{"compound": "SmRhO3", "space_group": "Pnma", "system": "(001) surface, 5.3 Å film", "method": "HSE12", "magnetic moment [μB per atom]": 1.00}
{"compound": "(010) Zr2VN3 surface", "space_group": "Immm", "system": "4.5-Å-thick slab", "method": "LDA", "magnetic moment [μB per atom]": 0.10}